We ran r2SCAN+rVV10 shifted to the HSE06 gap on CsBaAsS4 in Pnma and found that its photon energy hν at the 1 per micron onset of direct absorption is 3.17 eV, its theoretical absorption threshold measured from the band-gap energy is 0.42 eV, its photon energy hν at the 10 per micron onset of direct absorption is 4.00 eV, its absorption coefficient at 589 nm from direct transitions is 0.00 per μm and its ideal PCE at 0.5 μm absorber thickness (direct transitions only) is 3.2 %.
When Ag3NbI2F6 in C2/m is calculated with r2SCAN shifted to the HSE06 gap, the photon energy hν at the 1 per micron onset of direct absorption is 3.49 eV, the theoretical absorption threshold measured from the band-gap energy is 0.14 eV, the photon energy hν at the 10 per micron onset of direct absorption is 5.03 eV, the absorption coefficient at 589 nm from direct transitions is 0.00 per μm and the ideal PCE at 0.5 μm absorber thickness (direct transitions only) is 1.3 %.